Calculated properties

| formula | symmetry | system | theory | distance between H and its nearest P neighbour [Å] | distance between H and its nearest Al neighbour [Å] | 2nd to 3rd shortest H–Al interatomic distance [Å] | H–Al distance (4th nearest Al atom) [Å] | distance between H and its 2nd closest neighboring P atom [Å] |
|---|---|---|---|---|---|---|---|---|
| zinc-blende aluminum monophosphide | F-43m | H interstitial, charge +1 | r²SCAN | 1.42 | 1.87 | 3.01 | 3.06 | 3.10 |